Calculated properties

Q: What does r2SCAN meta-GGA give for Co2Si3 (P-3m1)?
A: The formation energy is -0.37 eV per atom.

Task: estimate the r2SCAN meta-GGA result for Mg3Rh2Hg (C2/m).
Answer: theoretical density 8.23 g/cm^3, E_compound − E_competing phases 27 meV/atom, E_coh per atom 3.16 eV per atom and N(EF) 0.24 per eV per atom

Q: What does r²SCAN+rVV10 give for GeB31N32 (Imm2)?
A: The theoretical density is 2.49 g/cm^3, the E_compound − E_competing phases is 83 meV/atom, the E_coh per atom is 6.80 eV per atom and the N(EF) is 0.04 per eV per atom.

Task: estimate the r2SCAN meta-GGA result for KCuZrSe3 (Cmcm) (temperature: 300).
Answer: largest principal value of the r2SCAN BTE lattice thermal conductivity tensor at 300 K 2.36 W m-1 K-1, isotope-pure κph at T = 300 K, averaged over directions (BTE, r2SCAN) 1.65 W m-1 K-1, r2SCAN BTE 4ph share of heat-carrying phonon scattering at T = 300 K 12.9 %, cutoff MFP giving half of the total lattice thermal conductivity at 300 K by the BTE with the r2SCAN meta-GGA 10.1 nm, κL along a at 300 K (BTE, r2SCAN) 2.36 W m-1 K-1 and lattice thermal cond. κ_latt ∥ b (T = 300 K, r2SCAN, Boltzmann eq.) 0.54 W m-1 K-1

Q: What does BEEF-vdW, on RPBE's structures give for Cu3As(111) (Pm-3m)?
A: The ΔE_ads of S* (DFT, BEEF-vdW) is -1.20 eV.

Task: estimate the r2SCAN meta-GGA result for B(i) in Pt5Cu3 (R-3m) (remark: sensitive to the k-mesh).
Answer: binding energy of an extra boron atom to the host lattice -0.21 eV

Q: What does RPBE give for WRu3Si2(103) (P4/mmm)?
A: The *CO adsorption energy ΔE from RPBE is -1.653 eV.

Q: What does r2SCAN meta-GGA give for MoNiP(11-21) (P-62m)?
A: The N adsorption energy (r2SCAN) is -1.49 eV, the O adsorption energy (r2SCAN) is -1.37 eV and the r²SCAN adsorption energy difference ΔE_N* − ΔE_O* is -0.12 eV.